## [Cd(C2H7NO)2(H2O)2]²⁺ complex in water, distorted octahedral, singlet, ligand bound by 2 alcohol OH and 2 amine N, protonated at coordinated alcohol O ×2; ligand, in any protonation state: ethanolamine
B3LYP-D4/C-PCM with no outer waters results
distance from the Cd center to the coordinated amine nitrogen: 2.273 Å
bond length from Cd to the ligand's alcohol OH: 2.472 Å
length of the Cd–O(aqua) bond: 2.390 Å

## O vacancy with added 2 H near the interface of SiO2 on Si0.75Ge0.25(110) strained to Si, 0.3 Å into the a-SiO2 from interface 1
HISS results
remark: one site in one model; one charge is only metastable; the passivant doesn't stay bonded at the defect; the same calculation in HSE06 missed its lab check
thermodynamic charge transition level ε(+2/0) referenced to the Si0.75Ge0.25 valence band maximum: -1.20 eV
thermodynamic charge transition level ε(+1/0) referenced to the Si0.75Ge0.25 valence band maximum: -3.10 eV

## HfN [Fm-3m], Rh migration by the vacancy mechanism, on N's site, paired with a vacancy of N, rich limits set by the pure elements or spontaneous vacancies, ignoring other compounds
DFT (r2SCAN) results
remark: this method missed its lab check; diffusion in real samples may be far faster
diffusion activation energy at the equilibrium vacancy concentration under Hf-rich conditions: 3.25 eV
diffusion activation energy at the equilibrium vacancy concentration under N-rich conditions: 4.13 eV

## Ga3AlP4 [P-43m], Ge on Ga's site, an ordered alloy
r2SCAN with HSE06 band edges results
remark: this method missed its lab check
most positive stable charge: 1 e
lowest charge state that is stable: 0.00 e